compound, space group, case, functional, remark, result
SiO2-on-silicon system with (001) substrate orientation, -, O atom (bonded to 2 Si at 1.61 to 1.64 Å with an angle of 134°; 3.1 Å from the defect's centre; 0.3 Å into the amorphous SiO2 from the interface) at a Si dangling bond (backed by three O) with added OH (charge 0; 2.6 Å into the amorphous SiO2 from the interface) in a stack, r2SCAN ΔSCF on HSE06 geometries, atoms' shifts narrowly missed their lab check; one small model of the interface, O 1s binding energy shift relative to the average inside the defect-free amorphous SiO2 -0.85 eV
amorphous indium gallium zinc oxide with an atomic ratio of In:Ga:Zn = 5:1:6, -, "O atom (neighbours Zn at 1.95 Å (which has 4 O), Zn at 1.97 Å (4 O), Zn at 1.97 Å (4 O), Zn at 2.13 Å (4 O); 2.77 Å from the defect) at interstitial H (charge -1; as H on metal; nearest metals Zn at 1.7 Å, Zn at 1.8 Å, Zn at 2.9 Å, Zn at 2.9 Å and In at 3.1 Å)", r2SCAN ΔSCF, "not checked against measurements; a learned potential made the glass; usually not the lowest form at this charge; without the cell's charged background, about 0.2 eV higher per unit of positive charge", "E_B(O 1s) − ⟨E_B(O 1s, defect-free film)⟩ 0.02 eV"
bilayer of a-Al2O3 on top of a-InGaZn4O7, -, O atom (bonded to 3 Al at 1.88 to 1.95 Å and 1 Zn at 2.22 Å; 5.1 Å from the defect's centre; 0.6 Å into the amorphous Al2O3 from the interface) at an O vacancy (charge 0; 1.0 Å into the amorphous InGaZn4O7 from the interface) in a stack, r2SCAN ΔSCF on HSE06 geometries, atoms' shifts narrowly missed their lab check; one small model of the interface; includes a wider rearrangement of the stack; atoms move off their sites, "E_B(O 1s, with defect) − E_B(O 1s, same atom without defect) 1.31 eV"
monoclinic gallium(III) oxide, -, "Hf replacing Ga complexed with Li replacing Ga (HfGa–LiGa), charge -1, on the Ga site with 6 O at 1.94 to 2.07 Å, atom: O with 1 Ga at 1.81 Å, 1 Hf at 1.94 Å and 1 Li at 2.13 Å, 1.9 Å from the defect", PBEsol ΔSCF on r2SCAN geometries, such values missed their lab check, ΔE_B(O 1s) relative to the same site in the perfect lattice -0.72 eV; O 1s core-level shift with respect to the site-averaged pristine bulk value -0.94 eV
amorphous InGaZnO4 (cooled at 3 K/ps), -, hydroxyl's O at interstitial H (charge -1; with two electrons trapped on metals), r2SCAN ΔSCF, "a learned potential made the glass; without the cell's charged background, about 0.2 eV higher per unit of positive charge; some sites may ionize in a larger cell; some sites aren't minima in HSE06; most sites include a lasting rearrangement of the glass; most sites are probably less stable than at charge +1", "mean O 1s binding-energy shift of the 4 sites coordinated by 1 In and 1 Zn, referenced to the mean for O in the defect-free film 0.31 eV"
amorphous Ga-Zn oxide (Ga:Zn = 2:1), -, "O atom (of a hydroxyl; neighbours Ga at 1.93 Å (which has 4 O), Ga at 2.15 Å (6 O); H at 0.966 Å; 0.97 Å from the defect) at interstitial H (charge -1; as a hydroxyl; nearest metals Ga at 2.5 Å, Ga at 2.7 Å, Ga at 3.1 Å, Ga at 3.3 Å and Ga at 3.3 Å)", r2SCAN ΔSCF, "a learned potential made the glass; metals trap two of the electrons; includes a lasting rearrangement of the glass; without the cell's charged background, about 0.2 eV higher per unit of positive charge", "E_B(O 1s) − ⟨E_B(O 1s, defect-free film)⟩ 0.89 eV"
bilayer of a-Al2O3 on top of a-In3GaZn2O8, -, O atom (bonded to 3 Al at 1.77 to 1.81 Å; 2.7 Å from the defect's centre; 1.1 Å into the amorphous Al2O3 from the interface) at an O vacancy (charge +2; 1.1 Å into the amorphous In3GaZn2O8 from the interface) in a stack, HSE06 ΔSCF, atoms' shifts narrowly missed their lab check; one small model of the interface; includes a wider rearrangement of the stack, "E_B(O 1s, with defect) − E_B(O 1s, same atom without defect) 0.89 eV"
amorphous In-Ga oxide (In:Ga = 3:1), -, "O atom (neighbours Ga at 1.93 Å (which has 6 O), Ga at 1.98 Å (5 O), In at 2.24 Å (6 O), In at 2.27 Å (6 O)), defect-free, quenched sample 8", r2SCAN ΔSCF, not checked against measurements; a learned potential made the glass, "E_B(O 1s) − ⟨E_B(O 1s, defect-free film)⟩ -0.19 eV"
amorphous indium gallium zinc oxide with an atomic ratio of In:Ga:Zn = 1:3:6, -, "O atom (neighbours Ga at 1.94 Å (which has 4 O), Zn at 1.96 Å (4 O), Zn at 1.97 Å (4 O), Zn at 2.01 Å (3 O); 2.57 Å from the defect) at an O vacancy (charge +2; the missing O was bonded to 4 Zn; nearest metals Zn at 2.4 Å, Zn at 2.8 Å, Zn at 3.0 Å, Zn at 3.1 Å and Ga at 3.6 Å)", r2SCAN ΔSCF, "not checked against measurements; a learned potential made the glass; includes a lasting rearrangement of the glass; without the cell's charged background, about 0.2 eV higher per unit of positive charge", "E_B(O 1s) − ⟨E_B(O 1s, defect-free film)⟩ 0.80 eV"
monoclinic hafnia, P2_1/c, "Lu replacing Hf complexed with S replacing O (LuHf–SO), charge +3, on the O site with 3 Hf at 2.04 to 2.14 Å, atom: O with 1 S at 1.58 Å, 1 Hf at 2.21 Å and 1 Lu at 2.33 Å, 1.6 Å from the defect", PBEsol ΔSCF on r2SCAN geometries, such values missed their lab check, ΔE_B(O 1s) relative to the same site in the perfect lattice 3.00 eV; O 1s core-level shift with respect to the site-averaged pristine bulk value 2.76 eV
bilayer of a-SiO2 on top of a-InGaZnO4, -, O atom (bonded to 3 Si at 1.76 to 1.81 Å; 4.7 Å from the defect's centre; 5.7 Å into the amorphous SiO2 from the other interface) at an O vacancy (charge +2; 3.0 Å into the amorphous SiO2 from the interface) in a stack, PBEsol ΔSCF on HSE06 geometries, atoms' shifts narrowly missed their lab check; one small model of the interface; includes a wider rearrangement of the stack; atoms move off their sites; includes this model's interface dipole; not converged with the cell's size, "O 1s binding energy shift relative to the average inside the defect-free amorphous InGaZnO4 4.34 eV; initial-state term of the O 1s XPS chemical shift, measured from the mean peak position within the amorphous InGaZnO4 layer of the model without the defect 2.89 eV"
amorphous indium gallium zinc oxide with an atomic ratio of In:Ga:Zn = 1:4:1, -, "O atom (neighbours Ga at 1.84 Å (which has 4 O), Ga at 1.88 Å (5 O), Zn at 1.94 Å (5 O); 2.48 Å from the defect) at interstitial H (charge -1; as H on metal; nearest metals Ga at 1.7 Å, Ga at 1.8 Å, Ga at 2.7 Å, Ga at 2.9 Å and Zn at 3.2 Å)", HSE06 ΔSCF on r2SCAN geometries, "not checked against measurements; a learned potential made the glass; usually not the lowest form at this charge; without the cell's charged background, about 0.2 eV higher per unit of positive charge", "E_B(O 1s) − ⟨E_B(O 1s, defect-free film)⟩ -1.14 eV"